Simulation summary

* NbCl5 + CH3 → NbCl4 + CH3Cl (abstraction, gas phase): ωB97X-D3(BJ) Hirshfeld charge q(Nb) in the first product 0.67 e, C-Cl bond length in the second product (bond formed by the reaction) 1.77 Å, Mayer's bond order for the new carbon-chlorine bond in the second-listed product 0.97, Hirshfeld charge of the carbon atom in the second product -0.08 e